formula, symmetry, case, theory, remark, isotropic hyperfine coupling constant of ⁶⁷Zn [MHz], axial component (A∥ − A_iso)/2 of the ⁶⁷Zn hyperfine tensor [MHz]
wurtzite ZnO, P63mc, "N on O's site next to N on O's site, charge -1, spin 1/2, about Cs symmetry, nucleus: Zn with 1 N at 1.94 Å and 3 O at 1.99 to 2.02 Å, 1.94 Å from the atom with the most spin, mean of 2 alike", PBEsol on HSE06 geometries, the isotropic part lacks core polarization, 4.78, 3.28
InGaZnO4, No. 10, "chromium dopant on a gallium site (Cr_Ga), Ga and Zn ordered in rows, charge +2, spin 1/2, about Cs symmetry, nucleus: Zn with 4 O at 1.95 to 2.02 Å, 3.31 Å from the atom with the most spin, mean of 2 alike", r2SCAN on HSE06 geometries, the isotropic part lacks core polarization, 4.13, 0.23